DFT results

| Formula | Symmetry | System | Method | Remark | Surface energy [J m-2] |
|---|---|---|---|---|---|
| Nb4N5 | I4/m | (110) surface, 19.3 Å film | DFT (LDA) | doubtful: it includes the strain energy of another functional's geometry | 2.73 |
| tetragonal V8Cr(100) surface | I4/mmm | slab thickness = 17.7 Å | MACE-MPA-0 (machine-learned potential) | - | 2.81 |
| PbSn5Te6 | C2/m | (010) surface, 20.1 Å film | hybrid DFT (HSE06) | doubtful: it includes the strain energy of another functional's geometry | 0.29 |
| rhombohedral Y3N2(11-20) surface | R-3m | slab thickness = 6.9 Å | PET-OMat-S (machine-learned potential) | - | 1.00 |
| rhombohedral BaNiGa2(11-20) surface | R-3m | slab thickness = 10.4 Å | DFT (PBEsol) | - | 0.93 |
| hexagonal TiIrP(10-10) surface | P-62m | slab thickness = 16.1 Å | PET-OMat-S (machine-learned potential) | - | 2.04 |
| RhNiZn2 | Fm-3m | (110) surface, 4.1 Å film | hybrid DFT (HSE06) | doubtful: it includes the strain energy of another functional's geometry | 1.60 |
| triclinic LaNiCu2(001) surface | P-1 | slab thickness = 18.0 Å | SG4 | doubtful: it includes the strain energy of another functional's geometry | 1.38 |
| tetragonal USiS(100) surface | P4/nmm | slab thickness = 7.4 Å | DFT (LDA) | doubtful: it includes the strain energy of another functional's geometry | 1.77 |
| rhombohedral CdZn4SeTe4(11-20) surface | R3m | slab thickness = 8.6 Å | hybrid DFT (HSE06) | - | 0.22 |
| In2AlP3 | Cm | (010) surface, 18.3 Å film | DFT (r2SCAN) | - | 0.85 |
| monoclinic Ca5ZnO6(010) surface | C2/m | slab thickness = 14.9 Å | rigid-ion Morse (force field) | - | 1.43 |